[DFT-r2SCAN] Co2NiPd11Sb2 [I4/mmm]: net magnetic moment μ = 0.47 μ_B/atom